First-principles data

At the r2SCAN+D4 level, V_H⁰ in PbFCl-type CaHCl [P4/nmm, #129] (simulation box of 48 atoms) shows a theoretical widest gap near the Fermi level of 2.970 eV and a theoretical gap between filled and empty levels of 1.280 eV.

At the hybrid DFT (HSE06) level, Hf2Ni3CuAl2 [P3m1] shows a density of states within about 0.2 eV of the Fermi level of 0.254 states/eV per atom.

At the DFT (PBEsol) level, Sc2InN3 [I4/mmm] shows a shear modulus (Hill average) of 132.1 GPa, a Young's modulus (Hill average) of 324.6 GPa, an elastic constant C11 of 399.5 GPa, an elastic constant C12 of 84.67 GPa, an elastic constant C13 of 122.8 GPa and an elastic constant C33 of 336.5 GPa.

According to HSE12, Nb3In intermetallic [Pm-3n, #223] has a density of states within about 0.4 eV of the Fermi level of 0.960 states/eV per atom.

According to DFT (r2SCAN), the (110) surface of TaPt2 [I4/mmm] (4.8 Å film) has a mean distance to the nearest neighbour of 2.599 Å, a distance between the film's outermost nuclei of 2.284 Å and a shortest distance between two atoms of 2.599 Å.

At the hybrid DFT (HSE06) level, a SrPtTeO6(11-20) slab [P312, #149] (d_slab = 7.9 Å) shows a theoretical band gap of 2.07 eV.

According to hybrid DFT (HSE06), W2Ir5Pt intermetallic [Amm2, #38] has a density of states within about 0.4 eV of the Fermi level of 0.482 states/eV per atom.

According to DFT (PBEsol), chromium gallium nitride (Cr2GaN) [R3m, #160] has a lowest optical phonon at the zone centre (negative if imaginary) of 110.2 cm⁻¹.